bare α-Al2O3(0001), ordered monolayer of the carboxylic acid C7HF5O2 (R-COOH → RCOO* + H*, R = pentafluorophenyl, H* on a surface anion), 3.41 molecules per nm², 2 per cell by rev-vdW-DF2 (remark: not checked against measurements) → ΔE_rxn per molecule (vs uncoated surface + gas, negative if favourable) -2.74 eV, area-normalized reaction energy with respect to the uncoated substrate and the vapor (negative values favorable) -9.3 eV/nm²
Al3Pt2 [#164], isolated 0.85 nm thick (01-12) slab, 12-atomic-layer film with current flowing along [2-1-10] at 300 K by PBEsol on rescaled r2SCAN geometries (remark: not checked against measurements) → Sharvin conductance per unit width with E_F shifted by -0.2 eV 5.58 G₀/nm, Sharvin conductance per unit width with E_F shifted by -0.1 eV 5.85 G₀/nm, Sharvin conductance per unit width with E_F shifted by +0.1 eV 5.61 G₀/nm, Sharvin conductance per unit width with E_F shifted by +0.2 eV 4.61 G₀/nm
wurtzite GaN [P63mc], Fe on Ga's site next to interstitial N, charge +1, spin 5/2, about C1 symmetry, nucleus: Fe with 5 N at 1.90 to 2.03 Å, part of the defect and with the most spin by PBEsol on HSE06 geometries (remark: transition-metal guests' couplings missed their lab check; a state with opposed spins is lower; not HSE06's ground state; the orbital term is left out, and may be large) → isotropic component of the ⁵⁷Fe A tensor -7.85 MHz, ⁵⁷Fe dipolar hyperfine parameter A_dip (A∥ = A_iso + 2A_dip) 2.69 MHz
CH3CH2O adsorbed on the Mo(110) surface with 2.3 preadsorbed acetylacetonate ligands per nm², 1.75 nm² cell, acac: acetylacetonate by rev-vdW-DF2 (remark: this method missed its lab check on clean surfaces; the layer has a lower arrangement that the search missed; the clean surface's cell may differ in width) → adsorption energy difference from the bare surface (positive if weaker) 0.18 eV
zinc blende boron nitride, boron antisite on the nitrogen site, total magnetization (μB): 2 for q = 0, 1 for q = -1 by DD-r2SCAN (remark: the spin is unsure; from an extrapolated curve; such barriers missed their lab check, and real ones can be far lower) → classical barrier to electron trapping by the defect in charge state 0, from configuration-coordinate curves 2.26 eV, E_b,p (classical, CC diagram, q = -1 before capture) 1.75 eV
Nb2N [P-31m], Ir migration by the vacancy mechanism, on Nb's site, paired with a vacancy of Nb by PBEsol on r2SCAN geometries (remark: not checked against measurements) → impurity–vacancy binding energy (positive if attractive) 0.58 eV
2H-aluminium nitride, titanium–oxygen complex (Ti_{Al}–O_{N}), charge +1, spin 1/2, about Cs symmetry, nucleus: Ti with 3 N at 1.94 to 2.07 Å and 1 O at 2.10 Å, part of the defect and with the most spin by r2SCAN on HSE06 geometries → spin density integrated over the atom's Voronoi cell 0.870 electrons
gaseous InMe2(iPr-amd), name: (N,N'-diisopropylacetamidinato)dimethylindium by r2SCAN-D4//ωB97X-D3(BJ) (remark: not checked against measurements; the ion is at best metastable) → electron affinity (adiabatic, anion rearranged) -0.03 eV, vertical electron detachment energy of the rearranged anion 1.77 eV
Sn_Ga-H complex near the a-HfO2/a-InGa3Zn2O8 interface, 1.2 Å from interface 1 on the amorphous InGa3Zn2O8 side by HSE06 (remark: one site in one model; shallow levels aren't counted; includes a wider rearrangement of the stack) → stable charge state across the a-InGa3Zn2O8 band gap 2 e
chlorine adatom on palladium (111) by r2SCAN+rVV10 (remark: this method missed its lab check on barriers; the slab's magnetism may be an artefact) → hopping diffusion barrier E_hop along the lowest-barrier direction 0.182 eV
gaseous AlMe2(acac), name: (acetylacetonato)dimethylaluminium by binary-encounter-Bethe (BEB) theory on Hartree-Fock orbitals with an ωB97M-V threshold (remark: this method missed its lab check) → peak electron-impact total ionization cross section (TICS) 22.0 Å²
nitrided SiO2 on the (11-20) face of 4H-SiC, C atom (bonded to 1 C at 1.67 Å and 3 Si at 1.93 to 1.94 Å; bonded to the added C; 5.1 Å into the 4H-SiC from the interface) at C on Si's site (charge 0; 3.7 Å into the 4H-SiC from the interface) in a stack by r2SCAN ΔSCF on HSE06 geometries (remark: atoms' shifts narrowly missed their lab check; one small model of the interface) → C 1s core-level shift relative to the same atom in the defect-free structure 0.64 eV
adsorbate-free Ru(0001), band of the bend of CH bonded to two C, Pt and Ru (mixed with the C-C stretch of CH bonded to two C, Pt and Ru; the 2nd highest in wavenumber of 8 such; 2 modes per cell) at the reacting site after the step Pt(MeCp)Me3 → C9H15Pt* + H* (Pt(MeCp)Me3 dissociates at a C-H bond of the ring's methyl), 1.0 nm² surface cell by PBEsol (remark: not checked against measurements; the product may have lower forms) → infrared intensity per cell for polarization perpendicular to the surface 2.5 km/mol
NiSi(010) (clean surface, Pnma indexing, b = shortest axis), surface Ni atom (bonded to 4 Si, and to C and Co of the adsorbate; 0.1 Å above the adsorbate-free surface's top heavy atom) beside intact adsorbed CoCp(CO)2, adsorbate coverage of 0.89 per nm² by r2SCAN on r2SCAN+rVV10 geometries (remark: the thin slab distorts; the surface is metastable, as it has a lower form; partly dissociated, with a bond stretched by over 18%) → atoms-in-molecules (AIM) charge on Ni in the ground state -0.34 e, q_Bader(Ni) with the core hole (hole charge included) 0.01 e
gas-phase ion-pair formation e⁻ + MnCp(CO)2(N2) → Mn(CO)2(N2)⁺ + Cp⁻ + e⁻ by ωB97M-V//ωB97X-D3(BJ) (remark: not checked against measurements) → thermochemical threshold E_th(0 K) 8.47 eV
OH adsorbed on Ir(211) precovered with 9.1 O per nm², 1.09 nm² cell by rev-vdW-DF2 (remark: the layer rearranges into a higher form than its reference, and a lower one may exist; the layer has a lower arrangement that the search missed; the search may have missed a lower arrangement of the layer) → net QTAIM charge on the adsorbate -0.33 e, ΔΦ (after minus before adsorption) -0.22 eV, wavenumber of the stiffest harmonic adsorbate mode 3539 cm-1
single W adatom on a pseudomorphic W bilayer on the Ta(110) surface by transition-state theory on r2SCAN+rVV10 (remark: not checked against measurements; the added element's arrangement is assumed) → Γ_hop per path in the easiest direction at 25 °C 7e-06 s⁻¹, Γ_hop per path in the easiest direction at 100 °C 0.021 s⁻¹, Γ_hop per path in the easiest direction at 250 °C 200 s⁻¹, Γ_hop per path in the easiest direction at 400 °C 32000 s⁻¹
α-cristobalite SiO2(101) with a single-silanol density of 4.9 nm⁻², band of the bend of OH bonded to Si (mixed with the Si-O stretch of OH bonded to Si; bend of OH bonded to B; the highest in wavenumber of 3 such; 2 modes per cell) at the reacting site before the step B-O-H* + HfCl4 → B-O-HfCl3* + HCl (earlier: BCl3 binds at O-H and loses Cl as HCl, then H2O replaces the grafted group's Cl with OH, releasing HCl (twice)), 1.6 nm² surface cell by r2SCAN+rVV10 → fraction of the band's vibrational character from the assigned motion 26 %
molybdenum monophosphide [#187], F bound to the P vacancy, F with 6 Mo and 1 P neighbors by r2SCAN (remark: rough, from a coarse k-mesh) → V_rel -1.0 Å^3
elementary step CH3N* + * → CH3* + N* on Ni2Al3(10-11) with Al termination by harmonic transition-state theory on RPBE//rev-vdW-DF2 → log10 k_fwd (s⁻¹) at 200 °C -1.0, log10 k_fwd (s⁻¹) at 300 °C 1.7, log10 k_fwd (s⁻¹) at 400 °C 3.6, 300 °C reverse rate constant per site at unit coverages, log10(k/s⁻¹) -10.1
bixbyite indium sesquioxide [#206], titanium–nitrogen complex (Ti_{In}–N_{O}), charge +3, spin 1/2, on the In site with 6 O at a mean 2.19 Å, about C1 symmetry, nucleus: In with 5 O at 2.10 to 2.16 Å, 3.53 Å from the atom with the most spin by DD-PBE0 on HSE06 geometries (remark: the isotropic part lacks core polarization) → ¹¹⁵In isotropic hyperfine constant 4.88 MHz, ¹¹⁵In dipolar hyperfine coupling T (A∥ = A_iso + 2T) 2.32 MHz
H substituting for one Si atom at a depth of 5.3 Å in Si-terminated ZrSi2(021), axes c < a < b, H sits at the side of the vacancy, whose formation is included by rev-vdW-DF2 → H height above the topmost atoms of the clean surface -4.66 Å, Δr(H) relative to the lattice site 1.08 Å, H–Si NN distance 1.66 Å, net charge on hydrogen (Bader partitioning) -0.56 e, maximum atomic displacement d_max in the host 0.10 Å
2H-WS2 (P63/mmc) substitutionally doped with selenium to 3.7×10²⁰ cm⁻³ (1% of the sulfur sites), bulk layered structure, periodically repeated neutral impurities, r2SCAN+rVV10 lattice of the pure host, spin-orbit coupling not included by LAK on r2SCAN+rVV10 geometries (remark: not checked against measurements) → number of free carriers per dopant atom in the host bands 0.00
indium gallium zinc oxide [#10], hydrogen–vacancy complex (H_{i}–V_{In}), cations ordered, In site, first shell of 6 O with mean distance 2.19 Å, m_tot = 1 μB at q = +1 and 0 μB at q = 0 by r2SCAN (remark: one charge is never the lowest (negative U); the spin is unsure; such values missed their lab check) → energy of the effective phonon mode at charge +1, 1D configuration coordinate for the +1/0 transition 25 meV, Franck–Condon relaxation energy in charge state 0 after a vertical transition from charge state +1 1.36 eV, Huang–Rhys factor for lattice relaxation after the charge-state change +1 → 0, evaluated in charge state 0 42, energy of the effective phonon mode at charge 0, 1D configuration coordinate for the +1/0 transition 29 meV